Simulation summary

formula  case  theory  remark  HOMO energy relative to the polar Pca2_1 phase, anion-aligned [eV]  CBM relative to the polar Pca21 phase's CBM, anion-aligned [eV]
antipolar orthorhombic (Pbca) Hf0.5Zr0.5O2 with Ge on 9.38% of the cation sites  stress-free, one quasi-random Zr15Hf14Ge3O64 cell  HSE06 on r2SCAN+rVV10 geometries  not checked against measurements  0.19  -0.41
monoclinic (P21/c) Hf<sub>0.5</sub>Zr<sub>0.5</sub>O<sub>2</sub> with Ta on 3.12% of cation sites and N on 1.56% of anion sites  zero pressure, one Zr<sub>16</sub>Hf<sub>15</sub>TaO<sub>63</sub>N SQS  HSE06 on r2SCAN+rVV10 geometries  not checked against measurements  -0.07  -0.12
Sm-substituted m-phase HfO<sub>2</sub> (P21/c) with a Sm cation fraction of 12.5% and a compensating O-vacancy fraction of 3.12%  zero pressure, one Hf<sub>28</sub>Sm<sub>4</sub>O<sub>62</sub> SQS  HSE06 on r2SCAN+rVV10 geometries  not checked against measurements; 4f levels left out  0.00  -0.04
antipolar orthorhombic (Pbca) ZrO2 with Gd on 6.25% of the cation sites, Ge on 3.12% of the cation sites and compensating vacancies on 1.56% of the O sites  stress-free, one quasi-random Zr29Gd2GeO63 cell  HSE06 on r2SCAN+rVV10 geometries  not checked against measurements; 4f levels left out  -0.14  -0.17
Hf<sub>0.5</sub>Zr<sub>0.5</sub>O<sub>2</sub> + 3.12 at.% Al + 3.12 at.% Ta (cation basis), orthorhombic Pbca, antipolar  zero pressure, one Hf<sub>15</sub>Zr<sub>15</sub>AlTaO<sub>64</sub> SQS  HSE06 on r2SCAN+rVV10 geometries  not checked against measurements  -0.09  -0.10
Nd-substituted m-phase HfO<sub>2</sub> (P21/c) with a Nd cation fraction of 12.5% and a compensating O-vacancy fraction of 3.12%  zero pressure, one Hf<sub>28</sub>Nd<sub>4</sub>O<sub>62</sub> SQS  HSE06 on r2SCAN+rVV10 geometries  not checked against measurements; the polar phase is strongly distorted; 4f levels left out  -0.08  -0.37
monoclinic (P21/c) ZrO2 with Lu on 6.25% of the cation sites and Ta on 6.25% of the cation sites  stress-free, one quasi-random Zr28Lu2Ta2O64 cell  HSE06 on r2SCAN+rVV10 geometries  not checked against measurements  -0.01  -0.17
monoclinic (P21/c) Hf<sub>0.5</sub>Zr<sub>0.5</sub>O<sub>2</sub> with Y on 12.5% and Ce on 6.25% of cation sites and compensating vacancies on 3.12% of O sites  zero pressure, one Hf<sub>13</sub>Zr<sub>13</sub>Y<sub>4</sub>Ce<sub>2</sub>O<sub>62</sub> SQS  HSE06 on r2SCAN+rVV10 geometries  not checked against measurements; the polar phase is strongly distorted; a more distorted form of the stress-free polar phase is lower; the monoclinic phase is strongly distorted  -0.08  -0.31
t-phase (P42/nmc) Hf<sub>0.5</sub>Zr<sub>0.5</sub>O<sub>2</sub> with Al and Y dopants on 3.12% and 3.12% of the cation sites and compensating vacancies on 1.56% of the O sublattice  zero pressure, one Hf<sub>15</sub>Zr<sub>15</sub>AlYO<sub>63</sub> SQS  HSE06 on r2SCAN+rVV10 geometries  not checked against measurements  -0.10  0.36
(Al, Gd)-codoped HfO<sub>2</sub> in the antipolar Pbca structure (3.12% and 3.12% cation substitution, respectively, with compensating vacancies at 1.56% of O sites)  zero pressure, one Hf<sub>30</sub>AlGdO<sub>63</sub> SQS  HSE06 on r2SCAN+rVV10 geometries  not checked against measurements; 4f levels left out  -0.12  0.29
barium-doped tetragonal Hf<sub>0.5</sub>Zr<sub>0.5</sub>O<sub>2</sub> (space group P42/nmc) with Ba on 9.38% of its cation sites and compensating vacancies on 4.69% of its O sites  zero pressure, one Zr<sub>15</sub>Hf<sub>14</sub>Ba<sub>3</sub>O<sub>61</sub> SQS  HSE06 on r2SCAN+rVV10 geometries  not checked against measurements; a more distorted form of the stress-free polar phase is lower; the tetragonal cell is distorted, and is tetragonal only on average  -0.14  0.23
Ga-Ta co-doped m-ZrO<sub>2</sub> (P21/c), 6.25 cat% Ga and 6.25 cat% Ta  zero pressure, one Zr<sub>28</sub>Ga<sub>2</sub>Ta<sub>2</sub>O<sub>64</sub> SQS  HSE06 on r2SCAN+rVV10 geometries  not checked against measurements  0.03  -0.23